Simulation summary

DD-r2SCAN predicts that a complex of a substitutional Pt atom and a substitutional Sn atom (PtSi–SnSi) in c-Si (net spin 0 μB at charge 0 and 1 μB at charge -1) (remark: the spin is unsure; from an extrapolated curve; such barriers missed their lab check, and real ones can be far lower) has a classical e⁻ capture barrier (CCD curve crossing, q_initial = 0) of 0.02 eV.

r2SCAN + harmonic transition-state theory predicts that S hopping between interstitial positions in Si2Ti (Fddd, #70) (at rest S takes a site of Si and pushes that atom out, with a the shortest axis and c the longest, in the fastest direction, along [001], under 1 bar of S2, as if the solution stayed dilute and no compound formed) (remark: not checked against measurements) has a log₁₀ of the permeability Φ (atoms m⁻¹ s⁻¹) at 100 °C of -21.9, a log₁₀ of the permeability Φ (atoms m⁻¹ s⁻¹) at 400 °C of -4.2 and a log₁₀ of the permeability Φ (atoms m⁻¹ s⁻¹) at 800 °C of 4.0.

B2GP-PLYP-D3(BJ)//ωB97X-D3(BJ) predicts that the gas-phase ion-pair formation e⁻ + acnac → CH3CCHC(O)CH3⁻ + NMe⁺ (rearranged) + e⁻ (parent molecule: the neutral radical of the 4-methylamino-3-penten-2-onato ligand) (remark: not checked against measurements) has a thermodynamic threshold (T = 0 K) of 10.12 eV.

r2SCAN gives an O atom (bonded to 4 In; 3.86 Å from the defect) at an O vacancy (charge 0; the missing O was bonded to 2 In and 2 Zn; nearest metals In at 1.7 Å, Zn at 2.2 Å, In at 2.4 Å, Zn at 2.6 Å and Zn at 3.3 Å) in amorphous In-Zn oxide (In:Zn = 2:1) (remark: such values missed their lab check; a learned potential made the glass) a ¹⁷O quadrupolar coupling constant C_Q of 3.54 MHz and a quadrupolar asymmetry parameter η_Q of 0.17.

ωB97M-V//ωB97X-D3(BJ) predicts that the reactant complex of the gas-phase reaction HF + cyclo[NHSiH2NHSiH2] → NH2SiH2NHSiH2F (singlet; second reactant: a molecular model of a silazane ring of two Si; surface modeled: silicon nitride) (remark: not checked against measurements; a structure keeps a stray imaginary mode) has a relative enthalpy at 298 K (vs. separated reactants) of -31.5 kJ/mol.

PBEsol gives P42/nmc tetragonal Hf0.5Zr0.5O2, Gd on 6.25% of cation sites, compensating O vacancies on 1.56% of O sites (clamped to the polar phase's (001) plane at -1% biaxial strain, in its own lowest orientation, one quasi-random Hf15Zr15Gd2O63 cell) (remark: not checked against measurements; the tetragonal cell is distorted, and is tetragonal only on average) a min(a_pc, b_pc, c_pc) of 5.002 Å, an intermediate-length cell edge in the pseudocubic setting of 5.181 Å and a longest pseudocubic lattice constant of 5.207 Å.

PBEsol ΔSCF on r2SCAN+rVV10 geometries gives a Cl atom (bonded to B, and to Zn of the surface) of intact adsorbed BCl3 on bare amorphous InGaZnO4 (coverage 0.86 per nm²) (remark: not checked against measurements; one small patch, and a learned potential made the glass; partly dissociated, with a bond stretched by over 18%; at best metastable, as a reacted form is lower) a Cl 2p3/2 CLS vs. B-bonded Cl in gas-phase BCl3 of -1.81 eV.

HISS predicts that a Ru-on-Zr substitution (RuZr) in monoclinic O2Zr (net spin 2 μB at charge 0 and 1 μB at charge -1) (remark: such values missed their lab check) has a relaxation energy in charge state 0, from the equilibrium geometry of charge state -1 of 0.93 eV, a Huang–Rhys factor S for relaxation in charge state 0 from the geometry of charge state -1 of 15, an effective harmonic phonon energy of the q = 0 potential energy curve in the 0/-1 configuration coordinate diagram of 54 meV, a relaxation energy in charge state -1, from the equilibrium geometry of charge state 0 of 0.96 eV, a Huang–Rhys factor S for relaxation in charge state -1 from the geometry of charge state 0 of 16 and an effective harmonic phonon energy of the q = -1 potential energy curve in the 0/-1 configuration coordinate diagram of 53 meV.